According to r²SCAN, CdHg2Zn2Te5 (R3m) has a mean electron mass of 0.04 electron masses.

At the LDA level, C22H8NiO6S12 (P2_1/c, No. 14) (P = 1.5 GPa) (remark: doubtful: the cell isn't fully relaxed) shows a mean electron mass of 2.27 electron masses.

At the LDA level, carbon dioxide (P6_222, No. 180) shows a mean electron mass of 1.25 electron masses.

At the r²SCAN level, SnCaRb2Te4 (I-42m, No. 121) shows a mean electron mass of 0.46 electron masses.

According to r²SCAN, TaLaCa2O6 (P2_1/c, No. 14) has a mean electron mass of 1.16 electron masses.

According to vdW-DF-C09, SnNa2BrI3 (I4mm, No. 107) has a mean electron mass of 0.15 electron masses.

According to HSE06+D3, ZrHfSeO5 (Pm, No. 6) (uniaxial strain ∥ [010]: -1%) (remark: doubtful: the differences between the cells may be largely numerical noise or rounding) has a mean electron mass of 0.57 electron masses.

At the PBEsol level, Ca4Cd2As2BiSb (Cm) (on the lattice of Ca4Mg2As2BiSb) shows a mean electron mass of 0.09 electron masses.